{"formula": "ZrSnO4", "sg": "P2/c", "case": "temperature: 300", "xc": "r2SCAN", "highest directional κL at 300 K (r2SCAN) [W m-1 K-1]": 14.49, "direction-averaged phonon thermal conductivity of the isotopically pure crystal at 300 K from the Boltzmann transport equation with r2SCAN [W m-1 K-1]": 12.78, "four-phonon contribution to the total scattering rate of heat-carrying phonons at 300 K (BTE, r2SCAN) [%]": 3.0, "phonon mean free path at 50% cumulative lattice thermal conductivity at 300 K (BTE, r2SCAN) [nm]": 48.1, "κ_lat along the a axis at 300 K from the phonon Boltzmann equation in r2SCAN [W m-1 K-1]": 13.81, "lattice thermal conductivity along the b axis at 300 K (BTE, r2SCAN) [W m-1 K-1]": 10.33}
{"formula": "AgCuZnSiTe₄", "sg": "I4̄, No. 82", "case": "temperature: 300", "xc": "r2SCAN", "highest directional κL at 300 K (r2SCAN) [W m-1 K-1]": 3.28, "direction-averaged phonon thermal conductivity of the isotopically pure crystal at 300 K from the Boltzmann transport equation with r2SCAN [W m-1 K-1]": 3.22, "four-phonon contribution to the total scattering rate of heat-carrying phonons at 300 K (BTE, r2SCAN) [%]": 18.1, "phonon mean free path at 50% cumulative lattice thermal conductivity at 300 K (BTE, r2SCAN) [nm]": 98.8, "κ_lat along the a axis at 300 K from the phonon Boltzmann equation in r2SCAN [W m-1 K-1]": 3.28, "lattice thermal conductivity along the b axis at 300 K (BTE, r2SCAN) [W m-1 K-1]": 3.28}
{"formula": "AlGeO₃", "sg": "P3̄1m, No. 162", "xc": "r2SCAN", "highest directional κL at 300 K (r2SCAN) [W m-1 K-1]": 50.64}
{"formula": "ScGaO₃", "sg": "P6₃cm, No. 185", "xc": "r2SCAN", "highest directional κL at 300 K (r2SCAN) [W m-1 K-1]": 13.40}
{"formula": "BiGaO₃", "sg": "Pcca, No. 54", "xc": "r2SCAN", "highest directional κL at 300 K (r2SCAN) [W m-1 K-1]": 4.01}
{"formula": "CaFe2O4-type SrY₂O₄", "xc": "r2SCAN", "highest directional κL at 300 K (r2SCAN) [W m-1 K-1]": 7.13}
{"formula": "MgHfO₃", "sg": "R3̄, No. 148", "case": "temperature: 300", "xc": "r2SCAN", "highest directional κL at 300 K (r2SCAN) [W m-1 K-1]": 9.51, "direction-averaged phonon thermal conductivity of the isotopically pure crystal at 300 K from the Boltzmann transport equation with r2SCAN [W m-1 K-1]": 9.46, "four-phonon contribution to the total scattering rate of heat-carrying phonons at 300 K (BTE, r2SCAN) [%]": 4.2, "phonon mean free path at 50% cumulative lattice thermal conductivity at 300 K (BTE, r2SCAN) [nm]": 88.3, "κ_lat along the a axis at 300 K from the phonon Boltzmann equation in r2SCAN [W m-1 K-1]": 9.33, "lattice thermal conductivity along the b axis at 300 K (BTE, r2SCAN) [W m-1 K-1]": 9.33}